{"formula": "rhombohedral ClHOTh", "sg": "R-3m", "xc": "SevenNet-0+D3(BJ) (machine-learned potential)", "energy of formation [eV per atom]": -2.45}
{"formula": "orthorhombic N₃Ta₂Zr", "sg": "Ima2", "xc": "hybrid DFT (HSE06)", "remark": "doubtful: it includes the strain energy of another functional's geometry", "energy of formation [eV per atom]": -1.43}
{"formula": "Rh2B", "sg": "Pnnm", "xc": "DFT (r2SCAN)", "energy of formation [eV per atom]": -0.30}
{"formula": "Zn2YSnN", "sg": "P4/mmm", "xc": "hybrid DFT (HSE06)", "remark": "doubtful: it includes the strain energy of another functional's geometry", "energy of formation [eV per atom]": -0.34}
{"formula": "triclinic In₃PSe₂Te₂Zn", "sg": "P1", "xc": "DFT (r2SCAN)", "energy of formation [eV per atom]": -0.57}
{"formula": "tetragonal ordered Ti₂CoAl₁.₅Ga₁.₅", "sg": "I4/mmm", "xc": "PET-OMat-S (machine-learned potential)", "energy of formation [eV per atom]": -0.44}
{"formula": "triclinic ordered Sr₃Al₂As₀.₅P₃.₅", "sg": "P1", "xc": "DFT (r2SCAN)", "energy of formation [eV per atom]": -1.20}
{"formula": "monoclinic Ba₂ClN₂", "sg": "C2/c", "xc": "hybrid DFT (HSE06)", "energy of formation [eV per atom]": -1.24}
{"formula": "trigonal Al₅Cu", "sg": "P-3m1", "xc": "hybrid DFT (HSE06)", "remark": "doubtful: it includes the strain energy of another functional's geometry", "energy of formation [eV per atom]": -0.04}
{"formula": "hexagonal Hf₂NS", "sg": "P6₃/mmc", "xc": "WC", "energy of formation [eV per atom]": -1.66}
{"formula": "rhombohedral ordered In₀.₂Ga₀.₈P₀.₈Sb₀.₂", "sg": "R3m", "xc": "DFT-LDA", "energy of formation [eV per atom]": -0.28}
{"formula": "orthorhombic Ge₂Sc", "sg": "Cmcm", "xc": "r²SCAN+D3(BJ)", "energy of formation [eV per atom]": -0.63}